CHGNet 0.3.0 (machine-learned potential) run on yttrium orthoniobate (YNbO4) [P2/c], +1.2% uniaxial strain parallel to [100] (remark: without LO-TO splitting) finished: ω_max(Γ) = 739 cm^-1; vs experiment: unstrained YNbO4 (M fergusonite (monoclinic), C2/c): highest zone-centre phonon = 832 cm⁻¹ (Raman-active modes only, Raman spectroscopy)
DFT (r2SCAN) run on PtSn2HfS8 [C2/m], (100)-plane biaxial strain: +3% finished: E(ε) − E(0) = 8.558 meV per atom, average in-plane normal stress (+ tensile, − compressive) = 1.899 GPa